Simulation summary

formula & space group & system & functional & electron affinity (EA) [eV] \\
\hline
K2PbSSe & P21/m, monoclinic & (010)-oriented surface, 6.5-Å-thick slab & GGA-PBEsol & 1.78 \\
BaAuSbTe3 & P21/m, monoclinic & (010)-oriented surface, 4.4-Å-thick slab & HSEsol & 3.60 \\